monoclinic Sr$_{2}$LaAgSe$_{4}$ in #10 was studied in r²SCAN+rVV10, where its nearest-neighbour bond length d(La–Se) equals 2.99 Å, its nearest-neighbour bond length d(Ag–Se) equals 3.00 Å and its nearest-neighbour bond length d(Sr–Se) equals 3.06 Å.
1T-Gd2CCl2 in P-3m1 was studied in r²SCAN+rVV10, where its principal EFG component V$_{zz}$ at the Cl site equals 0.38 ×10²¹ V/m², its Cl-site field-gradient asymmetry parameter equals 0.07, its Cl NQCC (absolute value) equals 0.751 MHz and its highest pure quadrupole resonance frequency of chlorine equals 0.376 MHz.